First-principles data

Within r²SCAN, Li2MgBr4(010) surface (Cmmm, #65) (Br termination above 2 Li, from the bulk band edges) is found to have an ionization potential of 7.26 eV.